With r²SCAN, we obtain for K₃AlGa₂Sb₃H₃ in Cm a nearest-neighbor distance averaged over Al atoms of 1.657 angstrom and a nearest-neighbor distance averaged over Ga atoms of 1.633 angstrom. Calculations on Zn₄Al₃GaP₄O₄ in P1 with r²SCAN yield a nearest-neighbor distance averaged over Al atoms of 1.805 angstrom. With r²SCAN, we obtain for Zn₄AlGa₃P₄O₄ in P1 a nearest-neighbor distance averaged over Al atoms of 1.800 angstrom. With r2SCAN+D3(BJ), we obtain for Al₄Ga₂N₃P₃ in Cm a nearest-neighbor distance averaged over Al atoms of 1.953 angstrom and a nearest-neighbor distance averaged over Ga atoms of 2.044 angstrom. Calculations on K₃Al₂GaSb₃H₃ in Cm with r²SCAN yield a nearest-neighbor distance averaged over Al atoms of 1.657 angstrom and a nearest-neighbor distance averaged over Ga atoms of 1.633 angstrom.